Calculated properties

Q: What does r2SCAN+rVV10 give for wz-GaN:Li,Nb with 4.17% Li and 4.17% Nb as percentages of all cation sites (relaxed lattice parameters and positions (zero stress), one Ga₄₄Li₂Nb₂N₄₈ SQS, no configurational averaging) (remark: not checked against measurements)?
A: The thickness-extensional coupling factor squared, k_t² is 2.0 %.

Q: What does PBEsol give for wurtzite GaN with Be on 12.5% of the cation sites and Ti on 12.5% of the cation sites (stress-free, one quasi-random Ga36Be6Ti6N48 cell) (remark: not checked against measurements)?
A: The thickness-extensional coupling factor squared, k_t² is 2.9 %.

Task: estimate the PBEsol result for Ga-doped wurtzite Al₀.₇₅Sc₀.₂₅N with Ga on 16.7% of cation sites ((0001) layer biaxially strained by -1%, one Al₂₈Sc₁₂Ga₈N₄₈ quasirandom cell, no configurational averaging) (remark: the same calculation in r2SCAN+rVV10 missed its lab check).
Answer: thickness-extensional coupling factor squared, k_t² 10.0 %

Q: What does LDA give for La-doped wurtzite GaN with La on 41.7% of cation sites (relaxed lattice parameters and positions (zero stress), one Ga₂₈La₂₀N₄₈ SQS, no configurational averaging) (remark: not checked against measurements)?
A: The thickness-extensional coupling factor squared, k_t² is 4.7 %.

Task: estimate the HSE06 result for Zn-doped wurtzite AlN with 18.8% cation substitution and compensating N vacancies on 6.25% of N sites (relaxed lattice parameters and positions (zero stress), one Al₃₉Zn₉N₄₅ SQS, no configurational averaging) (remark: the same calculation in r2SCAN+rVV10 missed its lab check).
Answer: thickness-extensional coupling factor squared, k_t² 6.9 %

Q: What does LDA give for Gd-doped wurtzite GaN with Gd on 16.7% of cation sites ((0001) layer biaxially strained by +2%, one Ga₄₀Gd₈N₄₈ quasirandom cell, no configurational averaging) (remark: not checked against measurements)?
A: The thickness-extensional coupling factor squared, k_t² is 8.2 %.

Q: What does r²SCAN give for wz-AlN:Ca,Zr with 8.33% Ca and 8.33% Zr as percentages of all cation sites ((0001) layer biaxially strained by -2%, one Al₄₀Ca₄Zr₄N₄₈ quasirandom cell, no configurational averaging) (remark: the same calculation in r2SCAN+rVV10 missed its lab check)?
A: The thickness-extensional coupling factor squared, k_t² is 4.5 %.

Q: What does r²SCAN give for wurtzite AlN with Mg on 8.33% of the cation sites and Hf on 8.33% of the cation sites (stress-free, one quasi-random Al40Mg4Hf4N48 cell) (remark: the same calculation in r2SCAN+rVV10 missed its lab check)?
A: The thickness-extensional coupling factor squared, k_t² is 10.5 %.